First-principles data

Ag2NCl3 (C2/m, No. 12)
functional: r2SCAN+rVV10 shifted to the HSE06 gap
refractive index at 589 nm in a direction 35° from the a axis: 0.45
principal index of refraction at λ = 589 nm with vibration direction 29° from c: 0.13
refractive index nb at 589 nm: 1.83